Ga2In2Se3Te, 2D form, +3% biaxial strain in its plane by PBEsol (remark: doubtful) => CBM depth below vacuum 4.51 eV
Al6Cu3Pt (Pm, No. 6), +2% uniaxial strain along [001] by PET-MAD-S 1.6 (machine-learned potential) => total energy per atom referenced to zero strain 3.356 meV per atom, uniaxial stress σ (positive in tension) 3.540 GPa